Sr4SnO6 (space group R-3c), neutral Sr vacancy (6-fold site), 44-atom cell; PBEsol; net spin moment of the cell 2 μB; largest spin moment on one atom 0.122 μB
FeV₃Ti₂ (space group R3̄m), Mn_Ti defect, 1/8 substitution; LDA (remark: doubtful); net spin moment of the cell 0.625 μB
WBa₂O₅ (space group Pnma), Pd_W defect, 1/4 substitution; PBEsol; net spin moment of the cell 2 μB; largest spin moment on one atom 0.495 μB
Ga₃NPAs (space group P3m1), neutral V_P defect (site 1 of 2), supercell of 48 atoms; MS-B86bl (remark: doubtful); net spin moment of the cell 0.997 μB
Pt₃CoCa₂Si₄ (space group P4̄m2), neutral Co_Si defect (site 2 of 3), supercell of 30 atoms; r2SCAN (remark: doubtful); net spin moment of the cell 4.34 μB
MgO₂ (space group Pa3̄), Sb_Mg defect, 1/16 substitution; OFR2; net spin moment of the cell 0.998 μB; largest spin moment on one atom 0.068 μB
HgCuSeBr (space group Pmma), Sb_Hg defect (site 2 of 2), 1/8 substitution; DD-RSH-CAM (remark: doubtful); net spin moment of the cell 0.500 μB; largest spin moment on one atom 0.117 μB
MgBaPF (space group P4/nmm), neutral V_Mg defect, supercell of 64 atoms; WC; net spin moment of the cell 1.992 μB; largest spin moment on one atom 0.297 μB
BiTaNa₂O₆ (space group R3), Ge_Bi defect, 1/4 substitution; HISS (remark: doubtful); net spin moment of the cell 0.500 μB; largest spin moment on one atom 0.060 μB
Sb₄S₃SeTe₂ (space group R3m), I_S defect (site 2 of 3), x_I = 16.7%; HSE06+D3(BJ) (remark: doubtful); net spin moment of the cell 0.975 μB
RhNiKCl₆ (space group P312), neutral Niᵢ defect, supercell of 27 atoms; r2SCAN; net spin moment of the cell 6 μB; largest spin moment on one atom 1.542 μB
La₂CaSe₄ (space group P2/m), Bi_Ca defect, 1/4 substitution; r²SCAN+rVV10 (remark: doubtful); net spin moment of the cell 0.000 μB; largest spin moment on one atom 0.000 μB
NaC4N3 (space group P-1), B substituting for C (site 2 of 4), 6.25% B; PBEsol; net spin moment of the cell 0.973 μB; largest spin moment on one atom 0.165 μB
ilmenite CdSnO3 (space group R-3), Ag substituting for Sn, 25% Ag; LDA; net spin moment of the cell 1 μB; largest spin moment on one atom 0.253 μB
MnCsO₆At (space group P312), neutral Oᵢ defect, supercell of 27 atoms; BEEF-vdW (remark: doubtful); net spin moment of the cell 6.999 μB; largest spin moment on one atom 2.571 μB
Ta₂O₅ (space group Pmmn), Zr_Ta defect, x_Zr = 12.5%; r2SCAN (remark: doubtful: the moment doesn't fit the electron count, so bands are partly filled on this k-mesh); net spin moment of the cell 0.752 μB; largest spin moment on one atom 0.173 μB
chalcopyrite CdSiAs2 (space group I-42d), Fe substituting for Si, 25% Fe; r²SCAN+rVV10; net spin moment of the cell 4 μB; largest spin moment on one atom 3.320 μB
B20 RuGe (space group P2₁3), Mn_Ru defect, 1/16 substitution; r²SCAN+rVV10; net spin moment of the cell 5 μB; largest spin moment on one atom 3.761 μB
ZnMn2SnO6 (space group R3), neutral Mn vacancy (site 1 of 2), 40-atom cell; BLYP; net spin moment of the cell 25 μB; largest spin moment on one atom 3.951 μB
GeGaSbSe, Au_Ge defect in a sheet, 1/9 substitution; r²SCAN+D3(BJ)-ATM (remark: doubtful); net spin moment of the cell 0.500 μB; largest spin moment on one atom 0.056 μB
Hf₂BiNaO₆ (space group C2/m), Nb_Hf defect, 1/6 substitution; r2SCAN; net spin moment of the cell 1 μB
W₂ZnLa₂Ba₂O₁₂ (space group R3̄), Nb_W defect, 1/4 substitution; PBEsol; net spin moment of the cell 0.997 μB; largest spin moment on one atom 0.140 μB
SnSr₂O₄ (space group Cmce), Ir_Sn defect, 1/4 substitution; r²SCAN+rVV10; net spin moment of the cell 1 μB; largest spin moment on one atom 0.543 μB
wolframite-type TaScO₄, Hf_Ta defect, x_Hf = 25%; LDA; net spin moment of the cell 0.971 μB; largest spin moment on one atom 0.105 μB
ZrAg₂Cs₂S₃Se (space group P1), neutral Zr_Ag defect (site 2 of 2), supercell of 36 atoms; r2SCAN; net spin moment of the cell 1 μB; largest spin moment on one atom 0.212 μB
Hf₃Sr₂BaO₉ (space group P4/mmm), neutral V_Hf defect (site 2 of 2), supercell of 30 atoms; r2SCAN; net spin moment of the cell 4 μB; largest spin moment on one atom 0.569 μB
ordered In₀.₂₅Al₀.₇₅N (space group Amm2), neutral V_N defect (next to 3 Al and 1 In), supercell of 32 atoms; r2SCAN; net spin moment of the cell 1 μB; largest spin moment on one atom 0.052 μB
Sr3Bi2S4Te2 (space group R-3m), Cs substituting for Sr (site 2 of 2), 1 in 9; rVV10 (remark: doubtful: it relaxed to a cell whose proportions differ from the given one's by over 8%); net spin moment of the cell 0.556 μB; largest spin moment on one atom 0.166 μB
V₂Cu₃O₈ (space group P1̄), Hf_V defect, 1/4 substitution; HSE06 (remark: doubtful: two programs disagree under PBEsol); net spin moment of the cell 5 μB
wurtz-stannite FeCu₂SiS₄, Ge_Si defect, 1/4 substitution; WC; net spin moment of the cell 16 μB; largest spin moment on one atom 3.065 μB
RuYKH₆ (space group F4̄3m), Ba_K defect, 1/8 substitution; HSE06 (remark: doubtful); net spin moment of the cell 0.249 μB; largest spin moment on one atom 0.015 μB
CaV2O5 (space group Pmmn), Ta substituting for V, 1 in 8; PBEsol (remark: doubtful: the moment doesn't fit the electron count, so bands are partly filled on this k-mesh); net spin moment of the cell 1.224 μB; largest spin moment on one atom 0.899 μB